First-principles data

1. Nb4ZnC2Sb [P-6m2]: r2SCAN bandwidth of hyperbolic dispersion 0.00 eV, mean interband ε″ (800–2500 nm) 42